Formula & Space group & System & Theory & Remark & Result \\
\hline
MgCdZn$_2$S$_4$ & #121 & at 300 K & r2SCAN & - & lattice thermal conductivity (a) 11 W/(m K); lattice thermal conductivity (b) 11 W/(m K); lattice thermal conductivity (c) 10 W/(m K) \\
MgSn$_4$Te$_5$ & #166 & at 300 K & r2SCAN+rVV10 & These force constants put the top of the spectrum at 202 cm⁻¹, where frozen waves give 222, so the fit is doubtful & frequency below which heat is carried in 100 nm grains (50%) 46 cm-1; frequency below which heat is carried in 100 nm grains (90%) 96 cm-1 \\